compound, symmetry, case, method, result, measured
K2SrSnI6, P21/c, -, r²SCAN, calculated band gap 3.12 eV, -
Ac2Cl9Cs3, R3m, -, GGA-PBE, net magnetic moment 0.00 μB per atom, -
Co2F12Na5, P1, -, HSE06, band gap by HSE06 2.67 eV, -
Li4FeAuCl8, Cmmm, -, r2SCAN+U, formation energy -1.48 eV per atom, -
Co2Si2Zr, I4/mmm, -, r²SCAN, formation energy -0.74 eV per atom, -
Hf5Os2Ir4Sn3, R3m, -, GGA-PBE, net magnetic moment 0.00 μB per atom, -
Rh16Si7Sn6, Fm-3m, -, r²SCAN, volume 14.9 Å³ per atom, -
K5RbS3, Imm2, neutral point defect v_K, r2SCAN+rVV10, change of the net moment by a vacancy 0.95 μB, -
MnO5V2, C2/c, -, r2SCAN+U, spin polarisation of a current along its best direction 0.0 %; largest altermagnetic splitting 0.00 eV; mean altermagnetic splitting 0.000 eV; lead of the best altermagnetic order over the best other -46.9 meV per magnetic atom, -
AlCeCoNi, P6_3mc, -, r²SCAN, density 7.00 g/cm³; cohesive energy 4.57 eV/atom; states at Fermi level 0.795 per eV per atom, -
Eu2SnS4, Ama2, -, GGA-PBE, largest atomic moment 6.77 μB; magnetisation 0.88 T; lead of parallel spins over the best other order 1 meV per magnetic atom, -
Mn3Na4O9Si2, Cm, -, r2SCAN+U, formation energy -2.38 eV per atom, -
cubic perovskite KO3Pa, -, temperature: 1200, "PET-MAD corrected by r2SCAN, by heating in classical dynamics", temperature of its mean structure's first change of symmetry in dynamics under a potential corrected by DFT 112 K, -
SbF3 (antimony trifluoride), R-3, -, HSE06+D3, calculated least direct gap 6.58 eV; density 4.33 g/cm³; energy above competing phases 49 meV/atom, "SbF3 (orthorhombic, Ama2): density 4.379 g/cm³ (294 K)"
CaHO2V, I4/mcm, -, HSE06, largest atomic moment 1.29 μB; magnetisation 0.00 T; lead of parallel spins over the best other order -150 meV per magnetic atom, -
AgCsSe3Zr, Cmcm, -, GGA-PBE, density 5.43 g/cm³; energy above competing phases 16 meV/atom; cohesive energy 3.95 eV/atom, -